We ran r²SCAN on VMn2Rh3 in Pmmm, no. 47 and found that its avg. Bader vol. (V) is 9.6 Å³, its avg. Bader vol. (Mn) is 10.6 Å³ and its avg. Bader vol. (Rh) is 17.2 Å³. When MnCuZn2 in P4/mmm, no. 123 is calculated with r²SCAN, the atomic volume is 13.4 Å³ per atom.